We ran DFT-PBEsol on K substituting for Ba in Ba2HfZrO6 (P4/mmm) (12.5% K) and found that its cell length a is 5.898 Å, its c lattice constant is 4.170 Å, its mean dopant-site bond length (CN = 12) is 3.001 Å and its ΔV_atom/V_atom is -0.152 %.
We ran PBEsol+D3(BJ) on a sheet of CuBr2 (C2/m) (3 layers) and found that its electronic density of states near the Fermi level (within about 0.2 eV) is 0.712 states/eV per atom.
When Sb6SSe4Te4 (Cm) is calculated with PET-MAD-S 1.6+D3(BJ) (machine-learned potential), the average volume per atom is 29.4 A^3/atom.
When GaAlB2N4 (11-20) (P3m1) (5.8 Å film) is calculated with PBE0@PBE, the CBM depth below vacuum is 2.34 eV.
When a two-dimensional crystal of In2GaSe3 (Cm) (2 layers) is calculated with HSE06@PBE, the computed electronic band gap is 1.65 eV.
We ran DFT-PBEsol on L12 AuAg3 (111) (Pm-3m) (7.0 Å film) (remark: doubtful) and found that its electronic density of states near the Fermi level (within about 0.2 eV) is 0.491 states/eV per atom.
When MgCuO2 (Pmn21) is calculated with DFT-PBEsol, the magnetization M is 0.19 μ_B/atom.
When a Sn atom occupying an Al lattice site (SnAl) (site 2 of 4) in GaAl2P3 (P1) (1 in 8) is calculated with PW91, the computed width of the largest electronic gap close to EF is 1.123 eV and the computed energy gap between occupied and unoccupied states is 0.000 eV.
When AgCuSn (I4/mmm) is calculated with DFT-r2SCAN, the electronic density of states near the Fermi level (within about 0.2 eV) is 0.305 states/eV per atom.
We ran DFT (LDA) on Ga3P2Sb (11-20) (P3m1) (6.0 Å film) and found that its CBM depth below vacuum is 5.14 eV.
We ran PET-OMat-S (machine-learned potential) on a neutral Sb-site vacancy (VSb) (site 2 of 2) in GeSb2Se2Te2 (R3m) (28-atom cell, from the pure elements) (remark: doubtful: it includes the strain energy of another functional's geometry) and found that its defect formation energy is 0.67 eV.
We ran WC on Nowotny–Juza LiZnP (110) (6.1 Å film) and found that its ionization energy is 4.13 eV.
When SnGeO4 (100) (Pmn21) (6.2 Å film) is calculated with PBEsol+D3(BJ) (remark: doubtful: it includes the strain energy of another functional's geometry), the surface energy σ is 1.83 J/m2.
We ran DFT-PBEsol on TiNbSi4 (110) (F222) (8.3 Å film) and found that its average nearest-neighbour interatomic distance is 2.492 Å, its extent of the slab's atomic coordinates along the surface normal is 7.463 Å and its closest atom–atom distance is 2.431 Å.
When a two-dimensional crystal of In2GaS3 is calculated with SCAN, the ionization energy is 6.62 eV.
We ran PET-OMat-S+D3(BJ) (machine-learned potential) on a Sn atom occupying a Nb lattice site (SnNb) in KNaTaNbO6 (Pmmm) (1 in 4) and found that its ΔE_sub is 4.47 eV.
When a Ge atom occupying an Al lattice site (GeAl) in Ti2AlN MAX phase (1 in 8) is calculated with DFT-r2SCAN, the ΔE_sub is -0.11 eV.
Experiment gives NbN (phase not stated) a formation enthalpy of -235.1 kJ/mol, or -1.218 eV/atom (298 K). We ran PET-MAD-S 1.6 (machine-learned potential) on WC-type NbN and found that its formation energy from the elements is -1.37 eV atom⁻¹.
When Rb2CaHfSe4 (010) (C2/m) (6.1 Å film) is calculated with DFT (LDA) (remark: doubtful: it includes the strain energy of another functional's geometry), the surface energy σ is 0.68 J/m2.
When the (100) surface of YSc5N6 (C2/m) (14.6 Å film) is calculated with DFT-PBE, the E_vac − EF is 2.94 eV.
When GeSiO4 (001) (P21) (7.0 Å film) is calculated with DFT-PBEsol, the CBM depth below vacuum is 5.13 eV.
We ran PET-OMat-S+D3(BJ) (machine-learned potential) on In3GaSb4 (P-43m) and found that its average volume per atom is 33.4 A^3/atom.
When TiCoSi (10-10) (P-62m) (10.3 Å film) is calculated with MACE-MPA-0 (machine-learned potential), the surface energy σ is 2.70 J/m2.
We ran DFT-PBEsol on a neutral Rh-on-Se antisite defect (RhSe) in CuRh2Se4 (I41/amd) (28-atom cell) (remark: doubtful) and found that its electronic density of states near the Fermi level (within about 0.4 eV) is 0.595 states/eV per atom.
We ran DFT-HSE06 on InGaSb2 (11-20) (P3m1) (6.7 Å film) and found that its ionization energy is 5.27 eV.
When collapsed tetragonal CaFe2As2 (I4/mmm) is calculated with DFT (LDA), the formation energy from the elements is -0.58 eV atom⁻¹.
In experiments on the (110) surface of InP (F-43m), the surface energy is 0.86 J/m² (single crystal, (110) face, indentation bend fracture). When InP (110) (8.3 Å film) is calculated with DFT-PBE, the surface energy σ is 0.57 J/m2.
When PbTiO3 (R3m) is calculated with DFT-HSE06, the computed electronic band gap is 3.63 eV.
We ran DFT-PBE on a neutral N-site vacancy (VN) (site 3 of 4) in InAl3N4 (P3m1) (32-atom cell) (remark: doubtful) and found that its net μ_spin per cell is 0.499 μB and its highest spin moment of any atom is 0.018 μB.
When a Co atom occupying a Fe lattice site (CoFe) in BaFe2Al9 (P6/mmm) (1 in 4) is calculated with SevenNet-0 (machine-learned potential), the ΔE_sub is -0.38 eV.
When Ta2VNb3C6 (C2/m) is calculated with DFT-r2SCAN (remark: doubtful: it includes the strain energy of another functional's geometry), the alloy formation enthalpy from the C2/m parent compounds TaNbC2 and VNbC2 is 4.655 meV/atom.
When Li2Sc2TeSe3 (R3m) is calculated with PET-OMat-S+D3(BJ) (machine-learned potential), the highest Γ-point phonon frequency of the simulation cell is 370.3 1/cm.